DFT results

With PBEsol+DMFT, we obtain for Ni₂RhTa in P4/mmm a calculated band gap of 0.00 eV.
With rMGGAC, we obtain for wurtzite AsGa (+1.5% (11-20) biaxial strain) (remark: doubtful: the run may have ended in a false, metastable or unconverged electronic or spin state) a calculated band gap of 1.96 eV. In the lab, unstrained AsGa (phase not stated) shows a band gap of 1.4 eV (direct, absorption edge).